Simulation summary

Crystal, Symmetry, System, Method, Remark, Result
amorphous Si3N4 surface with 4.3 NH2 nm⁻² and 4.3 NH nm⁻², -, "reaction N-H* + MoO2Cl2 → N-MoO2Cl* + HCl at a full inhibitor layer of benzoic acid (bound by PhCOOH + NH2* → C7H5O2* + NH3; 4.3 per nm²), less one molecule per cell,, at a gas pressure of 10 Pa, in a 1.16 nm² simulation cell", transition-state theory on rev-vdW-DF2//r²SCAN+rVV10, not checked against measurements; an unconfirmed saddle; its edge-sharing tetrahedra may be unusually reactive; one patch of a glass that a learned potential made; the slab has a lower form; with estimated vibrations, "activation energy of the reaction from the adsorbed state, from the local Arrhenius slope at 400 °C 1.05 eV; base-10 logarithm of the unimolecular rate constant from the adsorbed state in s⁻¹ at 400 °C 4.1; log10(k_rev/s⁻¹) at 400 °C 11.0; base-10 logarithm of the reactive sticking coefficient, 400 °C -9.5"
aqueous-phase reaction between CH3C(O)OOH and SiF(OH)(SiH3)2 forming CH3COOH and SiF(OH)(SiH3)(OSiH3), -, "1 M undissociated species in pure water, implicit solvent only", PBE0-D3(BJ)/SMD//B3LYP-D4, checked against only a few measurements, reaction Gibbs energy ΔrG at 25 °C -521.7 kJ mol⁻¹
clean Ru(0001), -, "HfI4 adsorbed on a full inhibitor layer of pyridine (bound by pyridine → pyridine*; 2.5 per nm²), less one molecule per cell,, 1.57 nm² of surface per supercell", transition-state theory on r²SCAN+rVV10, "not checked against measurements; the inhibitors move aside, over an unknown barrier; with estimated vibrations", molecular desorption activation energy from the local Arrhenius slope at 250 °C 3.97 eV; log10(A_des / s⁻¹) for molecular desorption at 250 °C 18.5; log10 of the rate coefficient for molecular desorption in s⁻¹ at 150 °C -28.8; log10 of the rate coefficient for molecular desorption in s⁻¹ at 250 °C -19.7; log10 of the rate coefficient for molecular desorption in s⁻¹ at 350 °C -13.6
gaseous MoO2Cl(OEt), -, name: chloro(ethoxo)dioxomolybdenum, r²SCAN-D4//ωB97X-D3(BJ), not checked against measurements; the ion is at best metastable, IE_ad 10.18 eV
CoSi2, Fm-3m, off-center F on Si's site, PBEsol, not checked against measurements, "relative formation energy of F (most stable site = 0) under extreme Co-rich conditions, at which a native defect forms at no energy cost 0.94 eV; relative formation energy of F (most stable site = 0) under extreme Si-rich conditions, at which a native defect forms at no energy cost 2.22 eV; relative formation energy of F (most stable site = 0) at chemical potentials midway between the two limits 1.58 eV"
the gas-phase reaction WO2Et2 → WO2Et + Et, -, -, CCSD(T)//PBE0-D3(BJ), -, bond dissociation energy at 298 K (as an enthalpy) 309.9 kJ mol⁻¹
Rh adatom on the MnP-type RhSi(101) surface with mixed Rh/Si termination, -, "surface reconstructed within the as-cleaved cell, lowest-energy structure found", RPBE, not checked against measurements, E_f^eff at 300 °C (relative to stoichiometric bulk) 0.98 eV
alpha-Al2O3, -, "point defect Br_{O}, total magnetization (μB): 2 for q = +3, 1 for q = +2", DD-r²SCAN, "one charge is never the lowest (negative U); the spin is unsure; such barriers missed their lab check, and real ones can be far lower", "activation barrier for capture of a hole at charge +2, Marcus model 0.00 eV"
titanium aluminum carbide (Ti2AlC), P6_3/mmc, -, r²SCAN, -, E_f -0.82 eV/atom
intermetallic Cu2HfIn, Fm-3m, -, TASK, not checked against measurements, "ballistic-limit conductance per cross-sectional area, current crossing the (001) plane 0.554 ×10¹⁵ S/m²; ballistic-limit conductance per cross-sectional area, current crossing the (110) plane 0.587 ×10¹⁵ S/m²; ballistic-limit conductance per cross-sectional area, current crossing the (111) plane 0.629 ×10¹⁵ S/m²; ballistic conductance per area, mean over all planes 0.594 ×10¹⁵ S/m²"
W(110) with a terrace F density of 0.9 per nm², -, "etch step *WF3 + *F → WF4(g) (the W is an adatom, and takes F from the terrace), periodic surface cell, 1.13 nm² in area", transition-state theory on RPBE//r²SCAN+rVV10, not checked against measurements; the products lie above the transition state, "log10 of the rate constant of the barrier-crossing step at 25 °C, with k in s⁻¹ -4.1; log10 of the rate constant of the barrier-crossing step at 250 °C, with k in s⁻¹ 3.2; log10 of the rate constant of the barrier-crossing step at 600 °C, with k in s⁻¹ 7.1"
polar Pca2₁ phase of ZrO2 with 6.25 cat.% La and 6.25 cat.% Ta, -, "(001) film, εxx = εyy = +2%, single SQS cell (Zr28La2Ta2O64)", r²SCAN, not checked against measurements, unit-cell edge length a 5.415 Å; b 5.210 Å; c lattice parameter 5.082 Å
gas-phase dissociative ionization e⁻ + AlMe2(OH) → AlMe(OH) + CH3⁺ + 2 e⁻, -, -, PBE0-D3(BJ)//ωB97X-D3(BJ), not checked against measurements, 0 K thermochemical threshold energy 13.36 eV
atomic chlorine adsorbed on molybdenum (110) with nitrogen preadsorbed at 7.1 atoms/nm², -, slab area 1.12 × 10⁻¹⁴ cm² per cell, optB88-vdW//rev-vdW-DF2, "the same calculation in rev-vdW-DF2 missed its lab check on clean surfaces; the layer rearranges into a higher form than its reference, and a lower one may exist", E_ads (negative if bound) -3.75 eV; ΔE_ads relative to the clean surface (positive = weaker adsorption) 0.62 eV
dehydrated amorphous SiO2 surface exposing strained silicon atoms and bearing 1.4 free OH groups per square nanometer, -, "surface Si atom (bonded to 4 O, and to O of the adsorbate; 1.1 Å below the adsorbate-free surface's top heavy atom; one of 2 alike) beside intact adsorbed Hf(OMe)4, coverage 0.69 × 10¹⁴ cm⁻²", PBEsol ΔSCF on r²SCAN+rVV10 geometries, "its lab check passed, but had no case like this; one small patch, and a learned potential made the glass; the surface is metastable, as it has a lower form; at best metastable, as a reacted form is lower", Si 2p3/2 XPS binding energy referred to the vacuum level of the surface before adsorption and calibrated to a single measured peak 108.92 eV; Si 2p3/2 binding energy shift relative to the substrate peak 0.34 eV
CN adsorbed on Ir(111), -, -, r²SCAN+rVV10//rev-vdW-DF2, the same calculation in rev-vdW-DF2 missed its lab check, formation energy w.r.t. CH4(g) + NH3(g) + H2(g) 2.53 eV
amorphous InGaZnO4, -, "O atom (bonded to 1 In and 2 Ga; 3.19 Å from the defect) at interstitial H (charge +1; as a hydroxyl; nearest metals Ga at 2.4 Å, Ga at 2.6 Å, In at 2.7 Å, In at 2.8 Å and In at 2.8 Å)", r²SCAN, "such values missed their lab check; a learned potential made the glass; the sign means little, as η is near 1", ¹⁷O quadrupolar coupling constant C_Q -3.97 MHz; quadrupolar asymmetry 0.91
zinc blende Si0.5Ge0.5, -, "point defect Ge_{i}, atomically ordered alloy, net magnetization 0 μB/cell (q = +2), 1 μB/cell (q = +1)", HISS, one charge is never the lowest (negative U); such values missed their lab check, "lattice relaxation energy in charge state +2, starting from the relaxed structure of charge state +1 0.11 eV; Huang–Rhys factor for lattice relaxation after the charge-state change +1 → +2, evaluated in charge state +2 6.7; accepting-mode phonon energy ħΩ for charge state +2, along the +2/+1 configuration coordinate 17 meV; lattice relaxation energy in charge state +1, starting from the relaxed structure of charge state +2 0.10 eV; Huang–Rhys factor for lattice relaxation after the charge-state change +2 → +1, evaluated in charge state +1 6.1; accepting-mode phonon energy ħΩ for charge state +1, along the +2/+1 configuration coordinate 16 meV"
monoclinic HfO2, P2_1/c, "Cu_{i}–N_{O}, global-minimum configuration found for each charge state", DD-r²SCAN, not checked against measurements, "relaxation volume in charge state 0 8.3 Å3; slope of the defect formation energy versus biaxial strain in the (001) plane (tensile positive) for charge state 0 -136 meV/%; slope of defect formation energy vs. axial tensile strain, uniaxial stress in the [100] direction, q = 0 -59 meV/%"
an extra Ag atom in amorphous SiO2, -, "charge +1, Fermi level at mid-gap, mean over cells' lowest sites", r²SCAN, not checked against measurements; a learned potential made the glass, formation energy in the Ag-rich limit (bulk Ag reference) 1.68 eV; solution energy relative to an isolated Ag atom -1.20 eV
gas-phase dissociative ionization e⁻ + BH3(NHMe2) → BH3 + HNMe2⁺ + 2 e⁻, -, -, PBE0-D3(BJ)//ωB97X-D3(BJ), not checked against measurements, 0 K thermochemical threshold energy 9.63 eV
"V_Si near the SiO2/Si(001) interface, model 3", -, "d = 8.8 Å into Si from interface 2, 4 bonded Si neighbours", HSE06, one site in one model; this method missed its lab check, "vertical transition level relative to the Si valence band maximum, q = +1 → 0 0.31 eV; ionic relaxation energy in charge state 0 after a vertical transition from charge state +1 0.30 eV; ΔQ (+1/0) 6.4 amu^½ Å"
"clean Si(001)-2×1 with one C atom at the nearest top-layer site of the same type, not bonded to the site", -, "reaction AsH3(g) → AsH2* + H* (dissociative adsorption) at the two atoms of one dimer (bare Si and bare Si), slab model with a 2.36 nm² lateral cell", r²SCAN+rVV10, -, "ZPE(TS) − ZPE(adsorbed state) -0.08 eV; change in the transition-state energy on including ZPE, versus separated reactants -0.01 eV; ΔZPE_ads before reaction 0.07 eV; zero-point vibrational energy (ZPVE) correction to the reaction energy of the product relative to the separated reactants 0.07 eV"
Si(100)-(2×1) surface with every surface dimer terminated by one Cl per atom, -, "etch step Cl2(g) → Cl (held as an anion, near the surface but with no covalent bond to it) + Cl (on the site's own Si and its neighbour Si), with the surface's Si-Si (the named bond) parted (the first reaction of Cl2 near the Si-Si dimer bond of (*Si)2(*SiCl)SiCl), periodic surface cell, 1.18 nm² in area", r²SCAN+rVV10, -, "Cl···Cl separation in the transition state, a bond that is broken 2.10 Å; lower bound on the magnitude of the transition-state imaginary frequency 85 cm-1"
InAl7N8, Cm, "interstitial W, an ordered alloy", HSE06, a lower state may be missing; this method missed its lab check on levels, ZPL (e⁻ capture at q = +3) 2.47 eV; Franck-Condon shift dFC for capture of an electron by a center of charge +3 0.65 eV; avg. phonon energy (e⁻ capture at q = +3) 80 meV; lower-bound estimate of the Huang–Rhys parameter S for electron trapping in charge state +3 8.1; classical electron capture barrier ΔEb (initial charge +3) 1.28 eV; peak emission energy Eem for electron capture at charge +3 (if radiative) 1.82 eV
tetragonal perovskite O3PbTi, -, point defect Si_{i}, r²SCAN, this charge state isn't settled, "closest silicon–oxygen distance, charge state +3 1.72 Å"
the gas-phase reaction SeEt2 → SeHEt + C2H4, -, -, CCSD(T)//PBE0-D3(BJ), not checked against measurements, "ΔH‡ (298 K), one step 250.6 kJ mol⁻¹"
perovskite-phase CaTiO3 with 2 lanthanum substituted for calcium and 1 calcium vacancy for every 8 formula units, -, "lowest arrangement found, stress-free, space group Pmm2, pseudocubic axes a ≤ b ≤ c", r²SCAN+rVV10, not checked against measurements; the perovskite cell's tilts and polarity may come from its cation order; includes local shifts around the defects, mean polar off-centring of titanium along the a axis 0.000 Å; average Ti polar off-centering along b 0.000 Å; average polar displacement of Ti along c 0.136 Å
clean Pt(111), -, "ordered monolayer of the thiol C12H26S (R-SH → RS* + ½ H2, R = dodecyl), packing density 5 molecules/nm², 1 per supercell", r²SCAN+rVV10 on rev-vdW-DF2 geometries, this kind of calculation missed its lab check; such changes were mostly too negative, change in work function after coating (Δφ) -2.33 eV
near-interface H_i at the GaN(0001)/pseudomorphic Al0.25Ga0.75N interface, -, "2.5 Å into the Al0.25Ga0.75N from interface 1, the Ga face, (0001), of GaN against Al0.25Ga0.75N, bonded to 1 Ga + 1 N at charge +1, bonded to 1 Al + 2 Ga at charge -1", HSE06, one site in one model; its depth differs with its charge; this method missed its lab check, effective Hubbard correlation energy U of the defect at charge 0 -1.66 eV
elementary step CH2CHCCH* → CH2CHCC* + H* at the Al/Co-terminated (110) surface of CoAl, -, -, RPBE//rev-vdW-DF2, not checked against measurements, reaction energy at infinite separation of the adsorbed species -0.02 eV
aqueous oxidation of the Si-As bond of Si(OH)3-AsH2 (a cluster model of arsenic-doped silicon) by HO2⁻, -, "3 additional explicit water molecules, 1 M etchant, stepwise oxidation", LC-ωPBE-D3(BJ)/SMD//B3LYP-D4, this method missed its lab check, largest free energy barrier at 25 °C measured from the reactants or any preceding minimum 60.4 kJ mol⁻¹; decadic logarithm of the Eyring–Polanyi rate per bond in s⁻¹ at 25 °C with etchant at 1 mol dm⁻³ 2.2